## AlNi2La2 [Immm, no. 71]
r²SCAN+rVV10 results
DOS near EF (about ±0.2 eV): 0.739 states/eV per atom

## CuIrBa2 [R3m, no. 160]
LDA results
DOS near EF (about ±0.2 eV): 0.406 states/eV per atom

## VWS3Se [P3m1, no. 156]
PBEsol+SOC results
DOS near EF (about ±0.2 eV): 0.375 states/eV per atom
largest local magnetic moment (spin contribution): 0.664 μB
maximum on-site orbital magnetic moment (absolute value): 0.003 μB

## Bi3Sb2Se [P-3m1]
SCAN results
DOS near EF (about ±0.2 eV): 0.597 states/eV per atom

## WN [Pnma, no. 62]
r²SCAN results
DOS near EF (about ±0.2 eV): 0.376 states/eV per atom
total energy with respect to the Cm structure: 183.0 meV/atom

## Zn2Si [P-3m1, no. 164]
rSCAN results
DOS near EF (about ±0.2 eV): 0.290 states/eV per atom
mean Fermi velocity ⟨vF⟩: 13.42 10⁵ m/s

## CoMn [P-6m2, no. 187]
OFR2 results
DOS near EF (about ±0.2 eV): 1.304 states/eV per atom
mean Fermi velocity ⟨vF⟩: 3.152 10⁵ m/s

## IrNbGe [P-6m2, no. 187]
mBEEF results
DOS near EF (about ±0.2 eV): 0.276 states/eV per atom
mean Fermi velocity ⟨vF⟩: 4.603 10⁵ m/s

## CaYCdAg [F-43m]
rev-vdW-DF2 results
DOS near EF (about ±0.2 eV): 0.730 states/eV per atom
mean Fermi velocity ⟨vF⟩: 4.608 10⁵ m/s

## LaAu2ZnSi [I-4m2], on the lattice of LaAu2ZnAl
r²SCAN+SOC results
DOS near EF (about ±0.2 eV): 0.426 states/eV per atom

## Tl2MgTe4 [R-3m, no. 166]
BEEF-vdW results
DOS near EF (about ±0.2 eV): 0.242 states/eV per atom

## V2ScN2 [Immm, no. 71]
optB86b-vdW results
DOS near EF (about ±0.2 eV): 0.528 states/eV per atom

## TaSnS3Se [P3m1, no. 156]
rVV10 results
DOS near EF (about ±0.2 eV): 0.385 states/eV per atom
shear modulus (VRH average): 22.91 GPa
Hill Young's modulus EH: 57.91 GPa
stiffness matrix element C11: 126.8 GPa
stiffness matrix element C12: 35.41 GPa
stiffness matrix element C13: 14.50 GPa

## Pd3Pt4Si [I4/mmm, no. 139]
WC results
DOS near EF (about ±0.2 eV): 1.011 states/eV per atom

## PdCa3Ba [Pm-3m, no. 221]
PBEsol results
remark: doubtful
DOS near EF (about ±0.2 eV): 0.910 states/eV per atom

## MoWSi2C4 [P3m1, no. 156]
r²SCAN-L results
DOS near EF (about ±0.2 eV): 0.410 states/eV per atom

## In7Sb2 [P-31m]
HSE12s results
remark: doubtful
DOS near EF (about ±0.2 eV): 0.419 states/eV per atom

## D019 SnNi3, biaxially strained by +1.6% in the (10-10) plane, cell otherwise fixed
PBEsol results
DOS near EF (about ±0.2 eV): 0.632 states/eV per atom
energy difference ΔE with respect to the unstrained lattice: 8.451 meV/atom
mean in-plane stress σ∥ (positive = tensile): 6.464 GPa

## InB2As2Sb [Imm2, no. 44]
HSE06 results
DOS near EF (about ±0.2 eV): 0.181 states/eV per atom

## ScZr2Al [I-4m2]
LDA results
DOS near EF (about ±0.2 eV): 0.717 states/eV per atom
mean Fermi velocity ⟨vF⟩: 2.686 10⁵ m/s

## PdPtNi2GeSi [P4mm], -0.8% uniaxial strain along [110]
HSE06 results
DOS near EF (about ±0.2 eV): 0.115 states/eV per atom
energy difference ΔE with respect to the unstrained lattice: 0.666 meV/atom
uniaxial stress (tension positive): -2.078 GPa

## Tl2NaRbSi2 [P4mm, no. 99]
r²SCAN results
remark: doubtful
DOS near EF (about ±0.2 eV): 0.227 states/eV per atom

## CuSrGe3 [I4mm, no. 107], at the lattice parameters of SrPtGe3
r²SCAN+rVV10 results
DOS near EF (about ±0.2 eV): 0.221 states/eV per atom

## AlSc2O [P6_3/mmc, no. 194]
HSE12s results
DOS near EF (about ±0.2 eV): 0.338 states/eV per atom
shear modulus (VRH average): 88.01 GPa
Hill Young's modulus EH: 211.6 GPa
stiffness matrix element C11: 221.6 GPa
stiffness matrix element C12: 52.57 GPa
stiffness matrix element C13: 74.43 GPa

## AgTi2B2 [Cmmm, no. 65]
LDA (VWN) results
DOS near EF (about ±0.2 eV): 0.516 states/eV per atom

## Zn3Mg2Te5 [I4/mmm, no. 139]
r²SCAN+D3(BJ)-ATM results
DOS near EF (about ±0.2 eV): 0.300 states/eV per atom

## ZnNbHfC [P-3m1, no. 164]
r²SCAN+SOC results
DOS near EF (about ±0.2 eV): 0.574 states/eV per atom

## AgAu [Fd-3m, no. 227]
TM results
remark: doubtful
DOS near EF (about ±0.2 eV): 0.306 states/eV per atom

## LaNiCuSi [P-6m2], on the lattice of SrNiCuSi
PBEsol results
DOS near EF (about ±0.2 eV): 0.732 states/eV per atom

## MoW [C2/m, no. 12]
r²SCAN+SOC results
DOS near EF (about ±0.2 eV): 0.458 states/eV per atom

## Y4O [Pm-3m, no. 221]
HSE06 results
remark: doubtful
DOS near EF (about ±0.2 eV): 1.085 states/eV per atom

## CuCoP [P4/nmm]
PBEsol+SOC results
DOS near EF (about ±0.2 eV): 0.800 states/eV per atom
largest local magnetic moment (spin contribution): 0.004 μB